Calculations on a single H atom bound to the Ni/Si-terminated NiSi(111) slab already bearing 10.4 O adatoms per nm² (1.16 nm² cell) with rev-vdW-DF2 (remark: the surface itself rearranges; the layer rearranges into a lower form than its reference; the layer has a lower arrangement that the search missed; the search may have missed a lower arrangement of the layer; may include a further rebuilding of the surface) yield a nearest surface Ni distance from adsorbate H of 1.65 angstrom and a nearest surface Si distance from adsorbate H of 1.65 angstrom.
With RPBE, we obtain for H2 on clean NiAl(110) (coverage 1.08 per nm², intact) a minimum H-Ni distance between adsorbate H and surface Ni of 1.66 angstrom.